r2SCAN+D3(BJ)-ATM gives neutral V_Au in Au1 In1 Te2 [Pbcn, No. 60] (32-atom supercell, referenced to the pure elements) (remark: doubtful) a formation energy of 0.7 eV. DFT-r2SCAN gives neutral V_N (site 1 of 3) in Hf1 N6 Ta5 [P-3m1, No. 164] (48-atom supercell, referenced to the pure elements) a formation energy of 3.4 eV. SOGGA gives neutral Pt_i in B2 C1 Ca1 Pt2 [I4/mmm, No. 139] (30-atom supercell, referenced to the pure elements) (remark: doubtful: it includes the strain energy of another functional's geometry) a formation energy of 2.6 eV. DFT-HSE06 predicts that neutral V_Hf in C1 Hf2 Zn1 [R-3m, No. 166] (28-atom supercell, referenced to the pure elements) (remark: doubtful: it includes the strain energy of another functional's geometry) has a formation energy of 5.2 eV. PET-MAD-S 1.6 (machine-learned potential) gives a neutral Sb-on-As antisite in HfZrSbAs [P63mc] (32-atom cell, from the pure elements) a formation energy of 1.6 eV. optB86b-vdW gives a neutral Ge-on-Hf antisite in HfGeO4 [C2/c] (24-atom cell, from the pure elements) (remark: doubtful: it includes the strain energy of another functional's geometry) a formation energy of 8.1 eV. DFT-HSE06 gives neutral Cu_i in Li2 Mn1 S4 Sc1 [P2/m, No. 10] (32-atom supercell, referenced to the pure elements) (remark: doubtful: it includes the strain energy of another functional's geometry) a formation energy of -0.4 eV. MS0 gives a neutral As-on-Sb antisite in In4As3Sb [P1] (32-atom cell, from the pure elements) (remark: doubtful: it includes the strain energy of another functional's geometry) a formation energy of -0.3 eV. r2SCAN+D3(BJ)-ATM predicts that neutral V_O (site 2 of 7) in Cd1 Mg1 O7 Zn5 [R3m, No. 160] (42-atom supercell, referenced to the pure elements) has a formation energy of 4.2 eV. DFT (LDA) gives neutral Hf_i in Cu1 Hf1 Sc1 [I4mm, No. 107] (27-atom supercell, referenced to the pure elements) (remark: doubtful: it includes the strain energy of another functional's geometry) a formation energy of 1.5 eV. SevenNet-0 (machine-learned potential) gives neutral C_i in Ag8 La1 Zn4 [C2/m, No. 12] (26-atom supercell, referenced to the pure elements) a formation energy of 2.5 eV. DFT-r2SCAN predicts that neutral V_Sc (site 1 of 2) in Hf1 Mg1 O6 Sc2 [R3, No. 146] (40-atom supercell, referenced to the pure elements) has a formation energy of 13.4 eV.